Simulation summary

At the transition-state theory on rev-vdW-DF2//r²SCAN+rVV10 level, the reaction C4H9S* + H2O → BuSH + OH* at a full inhibitor layer of butanethiol (bound by BuSH → C4H9S* + ½ H2; 5.7 per nm²) on clean Ru(0001) surface (1.57 nm² periodic slab, gas held at 10 Pa) (remark: r2SCAN+rVV10 missed its lab check on layers' densities and losses) shows an Arrhenius activation energy of the gaseous product's desorption step, 250 °C of 1.00 eV and a log10 of the rate coefficient for desorption of the gaseous product in s⁻¹ at 250 °C of 9.7. According to transition-state theory on HSE06-D3(BJ)//r²SCAN+rVV10, the reaction O-H* + HfCp(NMe2)3 → O-Hf(C5H5)(NMe2)2* + HNMe2 (HfCp(NMe2)3 = (cyclopentadienyl)tris(dimethylamido)hafnium) on amorphous TiO2 surface bearing 4.1 OH groups per nm² (1.46 nm² periodic slab, gas held at 10 Pa) (remark: not checked against measurements; an upper limit; one patch of a glass that a learned potential made) has an Arrhenius activation energy of the gaseous product's desorption step, 250 °C of 1.36 eV and a log10 of the rate coefficient for desorption of the gaseous product in s⁻¹ at 250 °C of 5.2. At the transition-state theory on HSE06-D3(BJ)//r²SCAN+rVV10 level, the reaction Ru(PhEt)(Et-chd) → Ru(PhEt)* + Et-chd (Ru(PhEt)(Et-chd) = (1-ethyl-1,4-cyclohexadiene)(ethylbenzene)ruthenium) on amorphous Si3N4 film surface with NH2 and NH site densities of 4.3 and 4.3 nm⁻², respectively (1.16 nm² periodic slab, gas held at 10 Pa) (remark: not checked against measurements; its edge-sharing tetrahedra may be unusually reactive; one patch of a glass that a learned potential made; the slab has a lower form) shows an Arrhenius activation energy of the gaseous product's desorption step, 250 °C of 0.51 eV and a log10 of the rate coefficient for desorption of the gaseous product in s⁻¹ at 250 °C of 11.4. At the transition-state theory on rev-vdW-DF2//r²SCAN+rVV10 level, the reaction O-H* + Ru(EtCp)2 → O-Ru(EtCp)* + EtCpH (Ru(EtCp)2 = bis(ethylcyclopentadienyl)ruthenium) at a full inhibitor layer of trimethoxy(propyl)silane (bound by Si(nPr)(OMe)3 + H* → SiC5H13O2* + CH4O; 2.0 per nm²), less one molecule per cell, on native oxide of tungsten, modeled as amorphous WO3 with 4.1 OH per nm² (1.46 nm² periodic slab, gas held at 10 Pa) (remark: not checked against measurements; one patch of a glass that a learned potential made; with estimated vibrations) shows an Arrhenius activation energy of the gaseous product's desorption step, 250 °C of 0.73 eV and a log10 of the rate coefficient for desorption of the gaseous product in s⁻¹ at 250 °C of 12.5. At the transition-state theory on optB88-vdW//r²SCAN+rVV10 level, the reaction F* + aniline → NHPh* + HF on F-terminated amorphous HfO2 (6.7 F nm⁻²) (1.19 nm² periodic slab, gas held at 10 Pa) (remark: not checked against measurements; one patch of a glass that a learned potential made; the slab has a lower form) shows an Arrhenius activation energy of the gaseous product's desorption step, 250 °C of 1.09 eV and a log10 of the rate coefficient for desorption of the gaseous product in s⁻¹ at 250 °C of 5.5. According to transition-state theory on optB88-vdW//r²SCAN+rVV10, the reaction O-H* + Hf(OiPr)4 → O-Hf(OiPr)3* + iPrOH (Hf(OiPr)4 = tetraisopropoxohafnium) on amorphous Ta2O5 with 4.7 OH per nm² (1.27 nm² cell, gas at 10 Pa) (remark: not checked against measurements; an upper limit; one patch of a glass that a learned potential made; the path is probably at a poor site; the slab has a lower form) has an Arrhenius activation energy of the gaseous product's desorption step, 250 °C of 0.58 eV and a log10 of the rate coefficient for desorption of the gaseous product in s⁻¹ at 250 °C of 11.5. According to transition-state theory on optB88-vdW//r²SCAN+rVV10, the reaction F* + BuSH → SBu* + HF (BuSH = butanethiol) on (111)-oriented TiN terminated by a full monolayer of fluorine instead of the next plane of nitrogen (0.93 nm² periodic slab, gas held at 10 Pa) (remark: not checked against measurements) has an Arrhenius activation energy of the gaseous product's desorption step, 250 °C of 0.25 eV and a log10 of the rate coefficient for desorption of the gaseous product in s⁻¹ at 250 °C of 12.3. At the transition-state theory on r²SCAN+rVV10 level, the reaction O-H* + MoF6 → O-MoF5* + HF on disordered RuO2 layer on Ru(0001), with 3.8 OH per nm² (a model of ruthenium's native oxide) (1.57 nm² periodic slab, gas held at 10 Pa) (remark: not checked against measurements; one patch of a glass that a learned potential made; the reference surface relaxed to a lower form) shows an Arrhenius activation energy of the gaseous product's desorption step, 250 °C of 0.63 eV, a lg(A/s⁻¹), desorption of the gaseous product, T = 250 °C of 15.8 and a log10 of the rate coefficient for desorption of the gaseous product in s⁻¹ at 250 °C of 9.7. According to transition-state theory on ωB97M-V//r²SCAN+rVV10, the reaction [C4H10O2Si]H* + Hf(NMe2)4 → [C4H10O2Si]Hf(NMe2)3* + HNMe2 (Hf(NMe2)4 = tetrakis(dimethylamido)hafnium) at a full inhibitor layer of butyltrihydroxysilane (bound by Si(nBu)(OH)3 + H* → SiC4H11O2* + H2O; 2.8 per nm²) on amorphous SiO2 surface bearing 4.1 OH groups per nm² (1.45 nm² periodic slab, gas held at 10 Pa) (remark: not checked against measurements; an upper limit; one patch of a glass that a learned potential made; the slab has a lower form; with estimated vibrations) has an Arrhenius activation energy of the gaseous product's desorption step, 250 °C of 0.68 eV, a log10 of the rate coefficient for desorption of the gaseous product in s⁻¹ at 250 °C of 10.2 and a log10 of the probability of reaction per gas-surface collision at 250 °C of 0.0. At the transition-state theory on ωB97M-V//r²SCAN+rVV10 level, the reaction O-H* + SiMe3(OMe) → O-SiMe3* + MeOH (SiMe3(OMe) = methoxytrimethylsilane) on amorphous Al2O3 surface bearing 7.2 OH groups per nm² (1.11 nm² periodic slab, gas held at 10 Pa) (remark: not checked against measurements; one patch of a glass that a learned potential made; the slab has a lower form) shows an Arrhenius activation energy of the gaseous product's desorption step, 250 °C of 0.71 eV and a log10 of the rate coefficient for desorption of the gaseous product in s⁻¹ at 250 °C of 11.1. According to transition-state theory on rev-vdW-DF2//r²SCAN+rVV10, the reaction RuCp2 → C10H9Ru* + H* (by C-H scission, and then H2O leaves to the gas, taking the surface's OH with it; RuCp2 = bis(cyclopentadienyl)ruthenium) on w-CoO(0001) with a bridging OH density of 5.7 × 10¹⁴ cm⁻² (Co native oxide model) (1.40 nm² periodic slab, gas held at 10 Pa) (remark: not checked against measurements; this method nearly closes the oxide's gap) has an Arrhenius activation energy of the gaseous product's desorption step, 250 °C of 0.74 eV and a log10 of the rate coefficient for desorption of the gaseous product in s⁻¹ at 250 °C of 9.6. At the transition-state theory on r²SCAN+rVV10 level, the reaction [C6H5N]H* + SiH3(NiPr2) → [C6H5N]SiH3* + HNiPr2 (SiH3(NiPr2) = (diisopropylamino)silane) at a full inhibitor layer of aniline (bound by aniline → C6H6N* + ½ H2; 5.4 per nm²), less one molecule per cell, on clean Cu(111) surface (1.48 nm² periodic slab, gas held at 10 Pa) (remark: not checked against measurements; other bonds change too; with estimated vibrations) shows an Arrhenius activation energy of the gaseous product's desorption step, 250 °C of 0.42 eV, a lg(A/s⁻¹), desorption of the gaseous product, T = 250 °C of 16.4 and a log10 of the rate coefficient for desorption of the gaseous product in s⁻¹ at 250 °C of 12.4. At the transition-state theory on rev-vdW-DF2//r²SCAN+rVV10 level, the reaction O-H* + Ru(dmpd)2 → O-Ru(dmpd)* + Hdmpd (Ru(dmpd)2 = bis(2,4-dimethylpentadienyl)ruthenium) on Cu2O(100) model of the Cu native oxide, with 5.6 bridging OH sites per nm² (1.43 nm² periodic slab, gas held at 10 Pa) (remark: not checked against measurements) shows an Arrhenius activation energy of the gaseous product's desorption step, 250 °C of 0.81 eV and a log10 of the rate coefficient for desorption of the gaseous product in s⁻¹ at 250 °C of 11.6. At the transition-state theory on ωB97M-V//r²SCAN+rVV10 level, the reaction OH* + H2 → H* + H2O on amorphous MoO3 with 4.1 OH per nm² (a model of molybdenum's native oxide) (1.46 nm² cell, gas at 10 Pa) (remark: not checked against measurements; one patch of a glass that a learned potential made; other bonds change too) shows an Arrhenius activation energy of the gaseous product's desorption step, 250 °C of 0.77 eV and a log10 of the rate coefficient for desorption of the gaseous product in s⁻¹ at 250 °C of 9.5. According to transition-state theory on optB88-vdW//r²SCAN+rVV10, the reaction C4H10O3P* + H2O → BuPO3H2 + OH* at a full inhibitor layer of butylphosphonic acid (bound by BuPO3H2 + OH* → PC4H10O3* + H2O; 4.5 per nm²) on hydroxylated monoclinic ZrO2(-111), with 4.5 bridging OH per nm² (1.33 nm² cell, gas at 10 Pa) (remark: r2SCAN+rVV10 missed its lab check on layers' densities and losses; other bonds change too; the reference surface relaxed to a lower form) has an Arrhenius activation energy of the gaseous product's desorption step, 250 °C of 1.58 eV and a log10 of the rate coefficient for desorption of the gaseous product in s⁻¹ at 250 °C of 5.6. At the transition-state theory on optB88-vdW//r²SCAN+rVV10 level, the reaction [C2H5O]* + Ru(tmm)(CO)3 → [C2H5O]Ru(tmm)(CO)2* + CO (Ru(tmm)(CO)3 = tricarbonyl(trimethylenemethane)ruthenium) at a full inhibitor layer of ethanol (bound by EtOH → C2H5O* + ½ H2; 4.2 per nm²) on bare Pt(111) (1.67 nm² cell, gas at 10 Pa) (remark: not checked against measurements; the reference layer relaxed to a lower form; with estimated vibrations) shows an Arrhenius activation energy of the gaseous product's desorption step, 250 °C of 0.28 eV and a log10 of the rate coefficient for desorption of the gaseous product in s⁻¹ at 250 °C of 12.6. At the transition-state theory on r²SCAN+rVV10 level, the reaction O-H* + MoF6 → O-MoF5* + HF on 4H-SiC(0001) surface with one OH group bonded to each topmost Si (0.98 nm² periodic slab, gas held at 10 Pa) (remark: not checked against measurements; on the hexagonally stacked one of this polytype's two terraces) shows an Arrhenius activation energy of the gaseous product's desorption step, 250 °C of 0.41 eV, a lg(A/s⁻¹), desorption of the gaseous product, T = 250 °C of 15.7 and a log10 of the rate coefficient for desorption of the gaseous product in s⁻¹ at 250 °C of 11.8.